First-principles data

The (11-20) facet of Mg1 N2 Zn2 in P-3m1, no. 164 (slab thickness = 5.0 Å) was studied in r2SCAN meta-GGA, where its surface energy equals 1.94 J/m2.
The (11-20) facet of Sb1 Sc2 Te1 in R3m, no. 160 (slab thickness = 4.0 Å) was studied in PET-OMat-S (machine-learned potential), where its surface energy equals 0.65 J/m2.
The (100) facet of Cd2 O1 Se1 in Cmc21, no. 36 (slab thickness = 9.3 Å) was studied in BEEF-vdW (remark: doubtful: it includes the strain energy of another functional's geometry), where its surface energy equals 0.53 J/m2.
The (101) facet of Te1 Ti2 in I4/mmm, no. 139 (slab thickness = 13.0 Å) was studied in DFT (PBEsol), where its surface energy equals 1.82 J/m2.
The (100) surface of TaNb2Al9 in C2/m (12.8 Å film) was studied in DFT (PBEsol), where its surface energy equals 2.43 J/m2.
Within r2SCAN+rVV10+SOC, the (001) facet of C3 Ta2 W1 in I4/mmm, no. 139 (slab thickness = 19.8 Å) (remark: doubtful: it includes the strain energy of another functional's geometry) is found to have a surface energy of 1.67 J/m2.
Within r2SCAN+D3(BJ), the (010) facet of C1 N1 in Pnnm, no. 58 (slab thickness = 15.8 Å) (remark: doubtful: it includes the strain energy of another functional's geometry) is found to have a surface energy of 2.46 J/m2.
The (101) surface of AuAlS2 in P42/m (8.3 Å film) was studied in WC (remark: doubtful: it includes the strain energy of another functional's geometry), where its surface energy equals 0.45 J/m2.
The (010) facet of Ag1 Cd2 Ga1 Se4 in Cm, no. 8 (slab thickness = 10.4 Å) was studied in HSE03 (remark: doubtful: it includes the strain energy of another functional's geometry), where its surface energy equals 0.21 J/m2.
The (11-20) facet of Po1 Ti1 in P63/mmc, no. 194 (slab thickness = 7.4 Å) was studied in HSE06 hybrid DFT (remark: doubtful: it includes the strain energy of another functional's geometry), where its surface energy equals 0.42 J/m2.
The (010) facet of Hf2 Te3 in P21/m, no. 11 (slab thickness = 9.7 Å) was studied in SG4 (remark: doubtful: it includes the strain energy of another functional's geometry), where its surface energy equals 0.72 J/m2.
The (110) surface of Sc3BC3 in P4/mmm (9.3 Å film) was studied in PET-OMat-S (machine-learned potential), where its surface energy equals 1.11 J/m2.